optB86b-vdW predicts that a neutral vacant Se site (VSe) (site 2 of 3) in orthorhombic Zn4Cd2S3Se3 in Pmm2 (24-atom supercell, referenced to the pure elements) (remark: doubtful: it includes the strain energy of another functional's geometry) has a formation enthalpy of 3.15 eV.